Crystal & Symmetry & Case & Functional & Remark & Result \\
\hline
tungstenite (WS2) & No. 194 & Ce_W defect, chemical potentials referenced to the elemental phases & r2SCAN+rVV10 with HSE06 band edges & not checked against measurements & ΔHf (EF = E_VBM + Eg/2) 0.37 eV; equilibrium charge state for a mid-gap Fermi level -1 e \\
anatase TiO2 & I41/amd & interstitial Mo, with the pure elements as reservoirs & rev-vdW-DF2 with HSE06 band edges & a lower state may be missing; an unsure finite-size correction; not checked against measurements & ΔHf (EF = E_VBM + Eg/2) -3.69 eV; equilibrium charge state for a mid-gap Fermi level 6 e \\
2H-WSe2 & P63/mmc & interstitial Al, with the pure elements as reservoirs & r2SCAN+rVV10 with HSE06 band edges & a lower state may be missing; not checked against measurements & ΔHf (EF = E_VBM + Eg/2) 2.38 eV; equilibrium charge state for a mid-gap Fermi level 1 e \\
α-Al2O3 & No. 167 & Ge_Al defect, chemical potentials referenced to the elemental phases & HSE06 & not checked against measurements & ΔHf (EF = E_VBM + Eg/2) 5.01 eV; equilibrium charge state for a mid-gap Fermi level 1 e; defect formation energy at the valence band maximum (q = +1) 0.95 eV; defect formation energy at the valence band maximum (q = -1) 12.15 eV; defect formation energy at the valence band maximum (q = -3) 27.66 eV \\
wurtzite CdS & No. 186 & Sn_Cd defect, chemical potentials referenced to the elemental phases & rev-vdW-DF2 with HSE06 band edges & not checked against measurements & ΔHf (EF = E_VBM + Eg/2) 0.90 eV; equilibrium charge state for a mid-gap Fermi level 2 e \\
wurtzite InN & - & As_N defect, chemical potentials referenced to the elemental phases & r2SCAN with HSE06 band edges & an unsure finite-size correction; not converged with the cell's size; not checked against measurements & ΔHf (EF = E_VBM + Eg/2) 1.12 eV; equilibrium charge state for a mid-gap Fermi level 1 e \\
ZnInGaO4 & No. 160 & As_Ga defect, chemical potentials referenced to the elemental phases & r2SCAN with HSE06 band edges & not checked against measurements & ΔHf (EF = E_VBM + Eg/2) 1.88 eV; equilibrium charge state for a mid-gap Fermi level 2 e \\
hexagonal CdSe & - & Gd_Cd defect, chemical potentials referenced to the elemental phases & r2SCAN+rVV10 with HSE06 band edges & the guest's 4f shell is frozen; not checked against measurements & ΔHf (EF = E_VBM + Eg/2) -2.96 eV; equilibrium charge state for a mid-gap Fermi level 1 e \\
orthorhombic GeSe & - & Cu_Ge defect, chemical potentials referenced to the elemental phases & rev-vdW-DF2 with HSE06 band edges & not checked against measurements & ΔHf (EF = E_VBM + Eg/2) 0.52 eV; equilibrium charge state for a mid-gap Fermi level -1 e \\
α-quartz SiO2 & P3221 & Al on Si's site, with the pure elements as reservoirs & rev-vdW-DF2 with HSE06 band edges & not checked against measurements & ΔHf (EF = E_VBM + Eg/2) 0.46 eV; equilibrium charge state for a mid-gap Fermi level -1 e \\
orthorhombic Sb2Se3 & Pnma & H on Se's site, on the 4c site with 3 Sb neighbours at a mean 2.87 Å, with the pure elements as reservoirs & HSE06 & not checked against measurements & ΔHf (EF = E_VBM + Eg/2) 1.11 eV; equilibrium charge state for a mid-gap Fermi level 1 e; defect formation energy at the valence band maximum (q = +1) 0.38 eV; defect formation energy at the valence band maximum (q = -1) 2.55 eV \\
CuAu-I Ga0.5Al0.5As & - & C_Al defect, chemically ordered alloy, elemental reservoirs (Δμi = 0 for all species) & rev-vdW-DF2 with HSE06 band edges & not checked against measurements & ΔHf (EF = E_VBM + Eg/2) 4.58 eV; equilibrium charge state for a mid-gap Fermi level 1 e \\